According to PBE+D3(BJ), TiMo2ReS8 (space group P3m1) has a lattice parameter a of 3.195 Å, a unit-cell edge length c of 23.63 Å, a crystallographic density D_x of 5.426 g/cm³ and an avg. NN distance r_NN of 2.400 Å.
At the DFT-PBEsol level, YSc2GaN4 (space group Cm) (at 4 GPa) shows a lattice parameter a of 10.41 Å, a b of 3.163 Å, a unit-cell edge length c of 5.621 Å, a crystallographic density D_x of 5.524 g/cm³, an avg. NN distance r_NN of 2.154 Å and a smallest first-neighbour distance of scandium of 2.125 Å.
At the DFT-PBE level, ordered Sc0.5Ga0.5N (space group R-3m) (-0.5% biaxial strain in the (0001) plane) shows a lattice parameter a of 3.126 Å, a unit-cell edge length c of 14.98 Å, a crystallographic density D_x of 5.605 g/cm³, an avg. NN distance r_NN of 2.182 Å, a smallest first-neighbour distance of scandium of 2.221 Å and a maximum first-shell bond length around scandium of 2.221 Å.
At the DFT-PBEsol level, K2Sr3La2O7 (space group Immm) (+1.2% uniaxial strain along [100]) shows a lattice parameter a of 3.804 Å, a b of 4.954 Å, a unit-cell edge length c of 27.05 Å, a crystallographic density D_x of 4.763 g/cm³, an avg. NN distance r_NN of 2.406 Å and a smallest first-neighbour distance of oxygen of 2.296 Å.
According to DFT-PBE, HfWO4 (space group P21) (+3% biaxial strain in the (001) plane) has a lattice parameter a of 5.231 Å, a b of 5.193 Å, a unit-cell edge length c of 5.182 Å, a crystallographic density D_x of 10.31 g/cm³, an avg. NN distance r_NN of 2.079 Å and a smallest first-neighbour distance of hafnium of 2.085 Å.
According to DFT-PBE, Lu4CoGe12 (space group Im-3m) has a lattice parameter a of 8.654 Å.
At the DFT-PBE level, high-temperature clinoenstatite (magnesium metasilicate) (+1% biaxial strain in the (010) plane) shows a lattice parameter a of 9.607 Å, a b of 8.877 Å, a unit-cell edge length c of 5.107 Å, a crystallographic density D_x of 3.143 g/cm³, an avg. NN distance r_NN of 1.719 Å and a smallest first-neighbour distance of oxygen of 1.608 Å. Experiment gives unstrained MgSiO3 (enstatite, Pbca) a density of 3.194 g/cm³ (X-ray density).
According to DFT-PBE, Sr6SiGeO2 (space group Imm2) has a lattice parameter a of 7.160 Å, a b of 10.17 Å, a unit-cell edge length c of 7.200 Å, a crystallographic density D_x of 4.170 g/cm³ and an avg. NN distance r_NN of 2.687 Å.
At the DFT-PBE level, ordered MgSe0.75S0.25 (space group Pm-3m) shows a lattice parameter a of 5.438 Å, a crystallographic density D_x of 3.781 g/cm³, an avg. NN distance r_NN of 2.719 Å, a smallest first-neighbour distance of selenium of 2.719 Å and a maximum first-shell bond length around selenium of 2.719 Å.
At the rev-vdW-DF2 level, LiInO2 (lithium indate) (space group P4/mmm) (at 10 GPa) shows a lattice parameter a of 3.705 Å, a unit-cell edge length c of 2.849 Å, a crystallographic density D_x of 6.529 g/cm³, an avg. NN distance r_NN of 1.974 Å, a smallest first-neighbour distance of lithium of 1.852 Å and a maximum first-shell bond length around lithium of 1.852 Å.
At the DFT-PBE level, Cu5CoSn2 (space group Pmm2) shows a lattice parameter a of 4.311 Å, a b of 5.387 Å, a unit-cell edge length c of 4.891 Å, a crystallographic density D_x of 8.978 g/cm³, an avg. NN distance r_NN of 2.606 Å and a smallest first-neighbour distance of copper of 2.573 Å.
At the PBE+U level, Rb2AuVF8 (space group Immm) shows a lattice parameter a of 5.467 Å, a b of 6.542 Å and a unit-cell edge length c of 12.37 Å.